Calculated properties

crystal; symmetry; case; theory; remark; result
diamond cubic Si; Fd-3m; vacancy of Si next to interstitial O, charge -1, spin 1/2, about C2v symmetry, nucleus: Si with 3 Si at 2.33 to 2.38 Å, with the most spin, mean of 2 alike; HSE06; -; "net spin on the atom (in its Voronoi cell) 0.279 electrons; net s spin on the atom (in its PAW sphere) 0.045 electrons; net p spin on the atom (in its PAW sphere) 0.089 electrons; net d spin on the atom (in its PAW sphere) -0.001 electrons"
monoclinic HfO₂; P2₁/c, No. 14; Auᵢ, charge +2, spin 1/2, about Ci symmetry, nucleus: Hf with 7 O at 2.02 to 2.32 Å, 3.32 Å from the atom with the most spin, mean of 2 alike; r2SCAN on HSE06 geometries; this charge is never the stable one; net spin on the atom (in its Voronoi cell) 0.000 electrons
4H-SiC; -; Cu_{Si}, 4H polytype, charge -2, spin 1/2, on the hexagonal site of Si, about Cs symmetry, nucleus: Si with 4 C at 1.85 to 1.91 Å, 3.05 Å from the atom with the most spin, mean of 2 alike; PBEsol on HSE06 geometries; -; net spin on the atom (in its Voronoi cell) 0.018 electrons
β-Si₃N₄; P6₃/m, No. 176; V_{Si}–V_{N} complex, charge +1, spin 1, on the N site with 3 Si at a mean 1.73 Å, about C1 symmetry, nucleus: Si with 4 N at 1.71 to 1.74 Å, 3.25 Å from the atom with the most spin, mean of 2 alike; DD-PBE0 on HSE06 geometries; -; net spin on the atom (in its Voronoi cell) 0.004 electrons
low quartz (SiO₂); -; C_{Si}, charge +1, spin 1/2, about C1 symmetry, nucleus: Si with 4 O at 1.61 to 1.62 Å, 4.15 Å from the atom with the most spin; r2SCAN on HSE06 geometries; -; net spin on the atom (in its Voronoi cell) 0.000 electrons